Computed values

* A-type La2O3, Ge_La-H_i pair, charge +2, C1 symmetry, local vibrational mode: the 3rd highest of 3 found about its light atoms, a bend or wag of H across its bond to O: HSE06 at r2SCAN's lattice harmonic wavenumber 782 cm-1
* CoCp2 adsorbed on bare RuAl(110), not dissociated, surface concentration 1.00E14 cm-2: r2SCAN+rVV10 (remark: partly dissociated, with a bond stretched by over 18%; at best metastable, as a reacted form is lower in r2SCAN+rVV10) shortest bond from adsorbate C to surface Al 2.31 Å, largest change in Co-C bond length on adsorption 1.818 Å
* a-Ga-Zn-O (cation ratio Ga:Zn = 2:1), O atom (bonded to 2 Ga and 1 Zn; 2.20 Å from the defect) at interstitial H (charge -1; as a hydroxyl; nearest metals Ga at 2.4 Å, Zn at 2.7 Å, Ga at 2.7 Å, Ga at 3.0 Å and Zn at 3.1 Å): LAK on r2SCAN geometries (remark: such values missed their lab check; a learned potential made the glass; metals trap two of the electrons) quadrupole coupling C_Q of ¹⁷O 4.70 MHz
* B-Nb2O5 in C2/c, no. 15, Na_i: DD-RSH-CAM (remark: a lower state may be missing; this method missed its lab check) transition level below conduction band (+1/0) 0.40 eV